First-principles data

- AgBaBSe3 (C2/m, no. 12): r2SCAN+rVV10 Se 4p-band center vs. VBM (occupied states) -2.47 eV
- Bi2Rb3Br9 (P2_1/c, no. 14): r2SCAN+rVV10 Br 4p-band center vs. VBM (occupied states) -1.40 eV
- C8H5NiS3Se2 (P21): r2SCAN+rVV10 Se 4p-band center vs. VBM (occupied states) -3.22 eV, number of electrons in occupied 3p states per S atom 4.0, S 3p-band center vs. VBM (occupied states) -4.15 eV
- CsCeZnS3 (Cmcm): r2SCAN+rVV10 Zn 3d-band center vs. VBM (occupied states) -7.87 eV, number of electrons in occupied 3p states per S atom 4.9, S 3p-band center vs. VBM (occupied states) -3.34 eV
- GdKCs2Cl6 (Fm-3m, no. 225): r2SCAN+rVV10 Gd 4f-band center vs. VBM (occupied states) -2.51 eV, number of electrons in occupied 3p states per Cl atom 5.6, Cl 3p-band center vs. VBM (occupied states) -0.82 eV
- BiTeI (P3m1): r2SCAN+rVV10 Te 5p-band center vs. VBM (occupied states) -1.89 eV, number of electrons in occupied 5p states per I atom 5.3, I 5p-band center vs. VBM (occupied states) -2.03 eV
- Nb2AgPS10 (C2/c, no. 15): r2SCAN+rVV10 S 3p-band center vs. VBM (occupied states) -3.69 eV
- IrTlNa2Cl8 (P2/m, no. 10): r2SCAN+rVV10 Cl 3p-band center vs. VBM (occupied states) -2.94 eV
- CuBiSe2 (Pnma, no. 62): r2SCAN+rVV10 Se 4p-band center vs. VBM (occupied states) -3.39 eV
- ZrCu2Se2S (C2/m, no. 12): r2SCAN S 3p-band center vs. VBM (occupied states) -4.15 eV
- Rb4NaPa3Te8 (R-3m): r2SCAN+rVV10 Te 5s-band center vs. VBM (occupied states) -11.15 eV, number of electrons in occupied 5p states per Te atom 4.7, Te 5p-band center vs. VBM (occupied states) -2.78 eV
- Sc2GeTe4 (C2/m, no. 12): r2SCAN+rVV10 Te 5s-band center vs. VBM (occupied states) -10.99 eV, number of electrons in occupied 5p states per Te atom 4.5, Te 5p-band center vs. VBM (occupied states) -2.42 eV
- In5AtBr4 (C2/m, no. 12): r2SCAN+rVV10 Br 4p-band center vs. VBM (occupied states) -3.37 eV
- Y4Te2SeS4 (C2/m, no. 12): r2SCAN+rVV10 Se 4p-band center vs. VBM (occupied states) -1.85 eV, number of electrons in occupied 3p states per S atom 4.7, S 3p-band center vs. VBM (occupied states) -2.14 eV
- orthorhombic InAgS2: r2SCAN S 3p-band center vs. VBM (occupied states) -2.86 eV
- ZrHg3Se2Cl6 (P-3m1, no. 164): r2SCAN+rVV10 Cl 3p-band center vs. VBM (occupied states) -1.66 eV
- Sn2CaRb2Se4 (C2/m, no. 12): r2SCAN+rVV10 Se 4p-band center vs. VBM (occupied states) -2.64 eV
- Ag8SnSe6 (Pmn21): r2SCAN Se 4p-band center vs. VBM (occupied states) -2.78 eV
- InBiCs2Br6 (P2_1/c, no. 14): r2SCAN+rVV10 In 5s-band center vs. VBM (occupied states) -3.25 eV, number of electrons in occupied 5p states per In atom 1.0, number of electrons in occupied 4p states per Br atom 5.5, Br 4p-band center vs. VBM (occupied states) -3.23 eV
- BaAs2S4 (Cc): r2SCAN+rVV10 S 3p-band center vs. VBM (occupied states) -2.17 eV
- CsCeNiS3 (Cmcm): r2SCAN+rVV10 Ni 3d-band center vs. VBM (occupied states) -1.68 eV, number of electrons in occupied 3p states per S atom 4.7, S 3p-band center vs. VBM (occupied states) -2.90 eV
- Bi3Se4Br (C2/m, no. 12): r2SCAN+rVV10 Br 4p-band center vs. VBM (occupied states) -2.27 eV
- Tl3Na2KI6 (C2/m, no. 12): r2SCAN+rVV10 I 5p-band center vs. VBM (occupied states) -1.53 eV
- LaZnAsSe (R-3m): r2SCAN+rVV10 As 4s-band center vs. VBM (occupied states) -10.64 eV, number of electrons in occupied 4p states per As atom 4.4, As 4p-band center vs. VBM (occupied states) -2.45 eV, number of electrons in occupied 4p states per Se atom 4.5, Se 4p-band center vs. VBM (occupied states) -1.53 eV